compound; system; method; remark; areal density of contacts from the film's Nb to the electrode's La [per nm²]; shortest length of contacts from the film's Nb to the electrode's La [Å]; mean length of contacts from the film's Nb to the electrode's La [Å]; areal density of contacts from the film's K to the electrode's La [per nm²]; shortest length of contacts from the film's K to the electrode's La [Å]; mean length of contacts from the film's K to the electrode's La [Å]
(001)-oriented LaNiO3/P4mm-KNbO3/LaNiO3 heterostructure with LaO-terminated electrodes under short-circuit boundary conditions; 17 cation planes thick, ending in NbO2, cubic perovskite LaNiO3 strained to fit the film, abrupt single-domain model, at the interface that the polarization points away from; r²SCAN+rVV10; not checked against measurements; 25.4; 3.61; 3.61; 6.3; 4.26; 4.26